Q: What does r2SCAN+rVV10 give for the reaction CHO2* + H2O → HCOOH + OH* at a full inhibitor layer of HCOOH (bound by HCOOH + OH* → CHO2* + H2O; 6.7 per nm²) on amorphous HfO2 film surface with an areal OH density of 6.7/nm² (lateral cell area: 1.19 nm²) (remark: this method missed its lab check on layers' densities and losses; one patch of a glass that a learned potential made)?
A: The ΔEr for forming the adsorbed products from the non-interacting reactants is -0.38 eV, the net reaction energy with reactants and products at infinite separation is 0.57 eV and the desorption energy of the gaseous by-product is 0.95 eV.

Task: estimate the r2SCAN+rVV10 result for the reaction O-H* + Mo(C6H6)2 → O-Mo(C6H6)(C6H6·H)* on TiN(111), with a full layer of O in the places of the next N, and H on one O in three (0.93 nm² cell) (remark: not checked against measurements; a structure isn't fully relaxed).
Answer: reaction energy from the separated reactants to the adsorbed products, with the surface annealed 0.19 eV

Task: estimate the optB88-vdW//r2SCAN+rVV10 result for the reaction [C6H6N]* + CoCp(CO)2 → C5H5* + [C6H6N]Co(CO)2 (CoCp(CO)2 = dicarbonyl(cyclopentadienyl)cobalt) at a full inhibitor layer of aniline (bound by aniline → C6H6N* + ½ H2; 5.4 per nm²), less one molecule per cell, on bare Cu(111) (1.48 nm² cell) (remark: not checked against measurements).
Answer: net reaction energy with reactants and products at infinite separation 1.77 eV

Q: What does optB88-vdW//r2SCAN+rVV10 give for the reaction N-H* + MoOCl4 → N-MoCl4(OH)* on NH2-covered SiO2(101) in the α-cristobalite phase with an areal density of 4.9 NH2/nm² (lateral cell area: 1.63 nm²) (remark: not checked against measurements; includes a surface proton's move; other bonds change too; the slab has a lower form; the surface is metastable, as it has a lower form)?
A: The ΔEr for forming the adsorbed products from the non-interacting reactants is 0.01 eV.

Task: estimate the r2SCAN+rVV10 result for the reaction LaCp3 → C15H14La* + H* (by C-H scission; LaCp3 = tris(cyclopentadienyl)lanthanum) at a full inhibitor layer of aniline (bound by aniline → C6H6N* + ½ H2; 2.7 per nm²) on clean W(110) (lateral cell area: 1.48 nm²) (remark: not checked against measurements; the inhibitors move aside, over an unknown barrier).
Answer: ΔEr for forming the adsorbed products from the non-interacting reactants -0.73 eV

Q: What does rev-vdW-DF2//r2SCAN+rVV10 give for the reaction HfCl4 → HfCl3* + Cl* at a full inhibitor layer of butyltrihydroxysilane (bound by Si(nBu)(OH)3 → SiC4H11O3* + ½ H2; 5.1 per nm²), less one molecule per cell, on bare Ru(0001) (1.57 nm² cell) (remark: not checked against measurements; the reference layer relaxed to a lower form)?
A: The ΔEr for forming the adsorbed products from the non-interacting reactants is -1.12 eV.